Q: What does r2SCAN give for TaNbNiSi2 (Cm)?
A: The volume per atom is 14.0 Å³/atom.

Q: What does LDA give for Sn₅AlMn₆Zr (P6̄m2) (remark: doubtful: it includes the strain energy of another functional's geometry)?
A: The formation energy from the elements is -0.08 eV/atom.

Task: estimate the MACE-MPA-0 (machine-learned potential) result for the (100) surface of YCo2BGe (I4mm) (3.7 Å film).
Answer: surface energy 1.76 J/m²

Q: What does r2SCAN give for a thin film exposing the (101) face of InAg₂ (roughly 8 Å in thickness, a {610} face of the cubic parent, outermost indium substituted with tin) (remark: doubtful)?
A: The near-Fermi-level density of states (DOS, window half-width ≈ 0.2 eV) is 0.337 states/eV per atom.